Crystal & Case & Functional & Remark & Electron barrier shift (positive for an increase in effective work function) [eV] \\
\hline
O vacancy in a stack of orthorhombic Hf0.5Zr0.5O2 between W(001) electrodes & 1.9 Å from the electrode's outer plane at interface 2, at a site bonded to 1 W + 2 Zr, 7.5×10¹³ per cm² & hybrid DFT (HSE06) & one site in one model; only its sign was checked against measurements & -0.08 \\
V_O defect in a stack of a-HfO2 sandwiched between Pt(111) electrodes & 3.5 Å from the electrode's outer plane at interface 1, in the amorphous HfO2, at a site bonded to 3 Hf, 9.9×10¹³ per cm² & LAK & one site in one model; includes another atom's leaving its site; run without spin; only its sign was checked against measurements & -0.45 \\
F on O's site in a stack of amorphous HfO2 between TiN(001) electrodes with 5.2 more O per nm² & 1.9 Å from the electrode's outer plane at interface 1, at a site bonded to 1 Hf + 1 Ti, 8.6×10¹³ per cm² & LAK & one site in one model; only its sign was checked against measurements & -0.10 \\
W vacancy in a stack of monoclinic HfO2(010) between W(110) electrodes & in the electrode's outer plane at interface 1, at a site bonded to 2 O + 8 W, 9.4×10¹³ per cm² & LAK & one site in one model; only its sign was checked against measurements & -0.10 \\
interstitial H in a stack of amorphous Al2O3 between Ru(0001) electrodes & 3.1 Å inside the electrode from interface 1, 10.5×10¹³ per cm² & DFT (r2SCAN) & one site in one model; only its sign was checked against measurements & 0.01 \\
O on N's site in a stack of amorphous ZrO2 between TiN(001) electrodes & in the electrode's outer plane at interface 1, at a site bonded to 5 Ti, 8.6×10¹³ per cm² & LAK & one site in one model; the oxide holds a little charge at the Fermi level; only its sign was checked against measurements & -0.04 \\
Mg on Hf's site in a stack of orthorhombic Hf0.5Zr0.5O2 between TiN(111) electrodes with 5.6 more O per nm² & 3.0 Å from the electrode's outer plane at interface 1, at a site bonded to 7 O, 6.3×10¹³ per cm² & DFT (r2SCAN) & one site in one model; the oxide holds a little charge at the Fermi level; only its sign was checked against measurements & 0.25 \\
Al on Mo's site in a stack of monoclinic HfO2(010) between Mo(110) electrodes & in the electrode's outer plane at interface 1, at a site bonded to 10 Mo + 1 O, 9.4×10¹³ per cm² & DFT (r2SCAN) & one site in one model; only its sign was checked against measurements & 0.01 \\
substitutional N at the O site in an amorphous Al2O3 stack between Mo(110) electrodes with 6.2 extra O/nm² & 1.0 Å from the electrode's outer plane at interface 1, at a site bonded to 1 Al + 3 Mo, 8.9×10¹³ per cm² & DFT-PBEsol & one site in one model; the defect moves or rebonds away from this site; includes a wider rearrangement of the stack; only its sign was checked against measurements & 0.13 \\
interstitial O in a stack of amorphous HfO2 between TaN(001) electrodes with 4.8 more O per nm² & 1.9 Å from the electrode's outer plane at interface 2, 8.0×10¹³ per cm² & DFT (r2SCAN) & one site in one model; includes a wider rearrangement of the stack; only its sign was checked against measurements & 0.14 \\
H on O's site in a stack of amorphous SiO2 between TaN(001) electrodes with 4.0 more O per nm² & 2.6 Å from the electrode's outer plane at interface 1, at a site bonded to 1 Si + 1 Ta, 8.0×10¹³ per cm² & hybrid DFT (HSE06) & one site in one model; only its sign was checked against measurements & -0.23 \\
O_i in an amorphous-SiO2 stack bounded by Ru(0001) electrodes, with 1.1 more O atoms per nm² & 1.1 Å from the electrode's outer plane at interface 2, 10.5×10¹³ per cm² & hybrid DFT (HSE06) & one site in one model; run without spin; only its sign was checked against measurements & 0.10 \\
Ta vacancy in a stack of monoclinic HfO2(001) between TaC(001) electrodes & in the electrode's outer plane at interface 1, at a site bonded to 5 C + 1 O, 7.5×10¹³ per cm² & hybrid DFT (HSE06) & one site in one model; only its sign was checked against measurements & 0.17 \\
Cl on O's site in a stack of amorphous SiO2 between W(110) electrodes with 1.8 more O per nm² & 2.2 Å from the electrode's outer plane at interface 1, at a site bonded to 1 Si + 2 W, 8.8×10¹³ per cm² & DFT-PBEsol & one site in one model; the defect moves or rebonds away from this site; only its sign was checked against measurements & 0.13 \\
interstitial H in a Ti3AlC(001)/m-HfO2(001)/Ti3AlC(001) stack & 1.8 Å from the electrode's outer plane at interface 1, 7.5×10¹³ per cm² & LAK & one site in one model; only its sign was checked against measurements & 0.03 \\
O interstitial in a metal–insulator–metal stack of amorphous ZrO2 with Pt(111) electrodes & 1.1 Å from the electrode's outer plane at interface 1, 9.9×10¹³ per cm² & DFT-PBEsol & one site in one model; only its sign was checked against measurements & -0.01 \\
an O vacancy in a stack of amorphous Al2O3 between TaN(001) electrodes with 4.8 more O per nm² & 3.7 Å from the electrode's outer plane at interface 2, in the amorphous Al2O3, at a site bonded to 3 Al, 8.0×10¹³ per cm² & DFT (r2SCAN) & one site in one model; includes a wider rearrangement of the stack; another form of the defect shifts it differently; only its sign was checked against measurements & -0.51 \\